compound & symmetry & system & functional & result & experiment \\
\hline
GaPdLi$_{2}$ & F-43m, no. 216 & - & r2SCAN meta-GGA & electron-phonon coupling constant λ 0.440; electrons' mean free path at 300 K 9.833 nm & - \\
AlAsO$_{4}$ & I4$_{1}$md, no. 109 & - & r2SCAN meta-GGA & density 5.124 g/cm³; mean distance to the nearest neighbour 1.818 Å; lattice constant a 6.162 Å; lattice constant c 5.665 Å; shortest distance from Al to another atom 1.864 Å & AlAsO4 (trigonal, P3121): density 3.36 g/cm³ (293 K, X-ray density) \\
PtMn$_{2}$Ge & P4/mmm, no. 123 & -3.6% uniaxial strain along [100] & r2SCAN meta-GGA & lattice constant c 3.910 Å; density 10.62 g/cm³; mean distance to the nearest neighbour 2.721 Å; shortest distance from Mn to its first shell of neighbours 2.721 Å; longest distance from Mn to its first shell of neighbours 2.792 Å; mean transverse strain 1.368 % & - \\
RhTa$_{5}$ & P4/mmm, no. 123 & - & DFT (PBEsol) & density of states within about 0.2 eV of the Fermi level 0.807 states/eV per atom; shear modulus (Hill average) 66.11 GPa; Young's modulus (Hill average) 180.6 GPa; elastic constant C11 290.6 GPa; elastic constant C12 215.6 GPa; elastic constant C13 175.7 GPa & - \\
NbWVC3 & Amm2 & - & PET-MAD-S 1.6 (machine-learned potential) & energy of formation -0.3 eV/atom & - \\
ordered Cd$_{0.75}$Zn$_{0.25}$Se & Amm2, no. 38 & +2.4% shear strain between [010] and [100] & GLLB-SC & calculated band gap 1.4 eV & - \\
ordered Cs$_{0.4}$Li$_{0.6}$At & C2/m, no. 12 & +3.6% biaxial strain in the (100) plane & DFT (PBEsol) & energy relative to the unstrained cell 4.158 meV/atom; mean in-plane stress, positive in tension 0.442 GPa & - \\
TaRbAs$_{2}$ & I-42d, no. 122 & - & HSE06 hybrid DFT & calculated band gap 0.7 eV & - \\